Computed values

LaSi3Tc (I4mm) by PBEsol → cell volume per atom 18.2 Å3/atom
Se (P-3m1) by r2SCAN+D4 → crystal density 5.44 g cm⁻³; vs measured: Se (grey, P3121): density 4.8 g/cm³ (298 K)
FeIr4 (I4/mmm) by r2SCAN → cell volume per atom 13.8 Å3/atom
CdH6IrNa (F-43m) by r2SCAN → crystal density 6.60 g cm⁻³, E_hull (compound itself excluded from the hull) -31 meV/atom, energy of cohesion 2.85 eV atom⁻¹